{"formula": "VRuIrSi₃ (vanadium ruthenium iridium silicide)", "sg": "Pmm2, no. 25", "xc": "DFT-r2SCAN", "formation energy [eV per atom]": -0.5}
{"formula": "C₂N₂Se", "sg": "Cmce, no. 64", "xc": "r2SCAN+D3(BJ)", "formation energy [eV per atom]": 0.7}